Computed values

Task: estimate the PBE+D3(BJ) result for the (11-20) surface of CuPt-ordered Ga2PAs (R3m) (5.9 Å film).
Answer: electron affinity 4.8 eV

Task: estimate the HSE03 result for a sheet of InGaSSe (R3m) (1 layer).
Answer: calculated band-gap energy 2.1 eV

Task: estimate the PBE result for a neutral oxygen interstitial defect (O_i) in orthorhombic CrMoCN (Pmm2, #25) (periodic cell with 32 atoms) (remark: doubtful).
Answer: total magnetic moment per cell 0.762 Bohr magnetons

Task: estimate the SevenNet-0 (machine-learned potential) result for hexagonal ordered NiSe0.5S0.5 (P-6m2, #187).
Answer: V/N 14 Å³/atom